We ran transition-state theory on HSE06-D3(BJ)//r²SCAN+rVV10 on the etch step (*Si)(*SiH)2SiBr + H2O(g) → (*Si)(*SiH)SiBr(OH) + *SiH2 (H2O breaking the Si-Si chain bond) on (110) surface of silicon with every outermost atom terminated by a single hydrogen atom (simulation cell of 1.25 nm²) (remark: r2SCAN+rVV10 missed its lab check on barriers) and found that its log₁₀ of the barrier-crossing rate (s⁻¹ per free site) from the gas phase at 25 °C and 1 Torr is -37.9, its log₁₀ of the barrier-crossing rate (s⁻¹ per free site) from the gas phase at 250 °C and 1 Torr is -20.6, its log₁₀ of the barrier-crossing rate (s⁻¹ per free site) from the gas phase at 600 °C and 1 Torr is -11.2, its log10 k (k in s⁻¹, reaction from the adsorbed state, 25 °C) is -32.1 and its log10 k (k in s⁻¹, reaction from the adsorbed state, 250 °C) is -14.0. When the open step along [112̄] on the Ti-terminated (111) surface of titanium(III) nitride (TiN) [Fm3̄m, cubic] (unreconstructed single-layer step on vicinal (375), 7.4 Å terraces, second-lowest-energy edge termination (PBEsol, mid-range μ), least-coordinated atom Ti with CN 2, stoichiometric, Ti site with 5 neighbours within 2.53 Å) is calculated with GGA-PBEsol, the atomic shift from the bulk-truncated position perpendicular to the vicinal plane (positive toward the vacuum) is -0.04 Å, the average change from bulk in the lengths of bonds to neighboring atoms is -0.5 % and the occupied d-band center relative to the Fermi level is -3.18 eV. When an In atom (bonded to 6 O at 2.14 to 2.35 Å) in a-In–Ga–Zn–O with cation ratio In:Ga:Zn = 5:1:6 (defect-free quenched configuration #6) is calculated with HSE06 on r²SCAN geometries (remark: such values missed their lab check, which had only other elements; a learned potential made the glass), the indium-115 quadrupolar coupling C_Q is 84 MHz. When the magnesium interstitial (Mgᵢ) in rhombohedral barium titanium oxide is calculated with HSE06 hybrid DFT (remark: this charge state isn't settled), the d_min(Mg–O), q = +2 is 1.93 Å and the d_min(Mg–O), q = +1 is 1.93 Å. When a Zn atom (bonded to 4 O; 2.58 Å from the defect) at an O vacancy with one H 5.5 Å away (charge +1; as H on metal; the missing O was bonded to 1 In and 2 Ga; the metals nearest to the vacant site are Ga at 1.8 Å, Ga at 2.1 Å, In at 2.3 Å, Ga at 2.8 Å and Ga at 3.3 Å) in a-In–Ga–Zn–O with cation ratio In:Ga:Zn = 2:3:1 is calculated with r2SCAN meta-GGA (remark: not checked against measurements; a learned potential made the glass; without the cell's charged background, about 0.2 eV higher per unit of positive charge; with the core hole its sign may differ), the initial-state Zn 1s binding energy relative to the average for zinc in the defect-free film is 0.32 eV and the Zn 1s binding energy shift without final-state effects, relative to the same atom in the absence of the defect is 0.18 eV. When the etch step (*N)GeF3 + HF(g) → *NH + GeF4(g) (HF breaking the last Ge-N back bond; once the site has reacted with 2 HF; Ge in place of the reacting Si atom; the site also has a dative bond to *NH; the site also has a dative bond to *NH2) on (0001)-oriented β-Si₃N₄ covered by NH₂ and NH species at respective areal densities of 6.0 and 6.0 per nm² (simulation cell of 1.50 nm²) is calculated with HSE06-D3(BJ)//r²SCAN+rVV10 with a ωB97M-V cluster correction (remark: not checked against measurements; other bonds change too; the by-product is still bonded; the reference surface relaxed to a lower form), the energy of the adsorbed products relative to the separated reactants is -0.86 eV and the desorption energy E_des of the volatile product is 1.47 eV. When the removal of one surface atom as TiBr4(g) on anatase TiO₂(001) after O-to-Br exchange of 3.1 O atoms/nm² (2 Br per O removed), starting from the clean surface (surface area of 1.28 nm² per cell) is calculated with HSE06//r²SCAN+rVV10 (remark: not checked against measurements; a rebuilt layer, which a real surface needn't reach; an upper bound; the starting surface has a lower form), the energy of removal at the most favourable site found, using surface ligands where any are needed is 2.02 eV. When an extra Mg atom in amorphous Y2O3 (charge 0, mean over cells' lowest sites) is calculated with r2SCAN meta-GGA (remark: not checked against measurements; a learned potential made the glass; charge or spin leaves the guest in some cells), the solution energy referenced to bulk Mg is 0.38 eV and the solution energy relative to an isolated Mg atom is -1.33 eV. When a zinc–nitrogen defect pair (ZnGa–NO) in indium gallium zinc oxide (InGaZnO₄) [P2/m, monoclinic] (cation-ordered model, O sublattice site surrounded by 1 Ga + 3 In at 2.15 Å on average, spin moment 1 μB at charge +3 and 2 μB at charge +2, higher-energy local minimum at charge +2) is calculated with HISS (remark: it has rearranged away from the named sites; an unsure charge correction; such values missed their lab check), the relaxation energy in charge state +3, from the equilibrium geometry of charge state +2 is 1.25 eV, the Huang–Rhys factor on the q = +3 potential energy surface, starting from the q = +2 structure is 50, the effective phonon frequency ħΩ for charge state +3 in the +3/+2 configuration coordinate diagram is 21 meV, the effective phonon frequency ħΩ for charge state +2 in the +3/+2 configuration coordinate diagram is 20 meV and the 0 K emission peak width (FWHM) for capture of a VBM hole by the +2 charge state is 0.48 eV. We ran r2SCAN meta-GGA on an O atom (bonded to 1 In and 2 Zn; to 1 In and 3 Zn without the defect; 2.19 Å from the defect) at an O vacancy (charge 0; the missing O was bonded to 1 In and 3 Zn; nearest metals Zn at 1.7 Å, Zn at 1.8 Å, In at 2.2 Å, Zn at 2.7 Å and In at 3.0 Å) in amorphous In-Zn oxide (In:Zn = 1:2) (remark: such values missed their lab check; a learned potential made the glass; it may ionize in a larger cell; includes a lasting rearrangement of the glass) and found that its ¹⁷O quadrupolar coupling constant C_Q is 3.95 MHz and its EFG asymmetry parameter η is 0.53. We ran r²SCAN on r²SCAN+rVV10 geometries on a C atom (in C8H19HfO3; bonded to 3 H and C; one of 6 alike) of the adsorbed product of the step O-Hf(OtBu)3* + H2O → O-Hf(OH)(OtBu)2* + tBuOH (earlier: Hf(OtBu)4 binds at O-H and loses OtBu as tBuOH) on HfO₂(1̄11) (monoclinic, hydroxylated, 2.3 terminal OH nm⁻² + 2.3 bridging OH nm⁻²) (θ = 0.76 nm⁻²) (remark: the product may have lower forms) and found that its initial-state Bader charge of C (no core hole) is 0.01 e, its atoms-in-molecules (AIM) charge on C with the core vacancy present and its charge counted is -1.07 e, its ΔN_Bader of the adsorbate (core-hole state minus ground state, overestimates charge transfer) is 0.12 and its CLS_max − CLS_min for C 1s over like atoms (initial state) is 0.24 eV. We ran LAK on r²SCAN geometries on an O atom (bonded to 3 In and 1 Zn; 3.81 Å from the defect) at interstitial H (charge -1; as a hydroxyl; nearest metals Zn at 2.3 Å, In at 2.5 Å, Zn at 2.5 Å, In at 2.7 Å and In at 3.0 Å) in amorphous In-Ga-Zn oxide (In:Ga:Zn = 3:1:1) (remark: such values missed their lab check; a learned potential made the glass; metals trap two of the electrons, and in HSE06 such forms are almost never as stable as charge +1) and found that its ¹⁷O quadrupolar coupling constant C_Q is 1.60 MHz.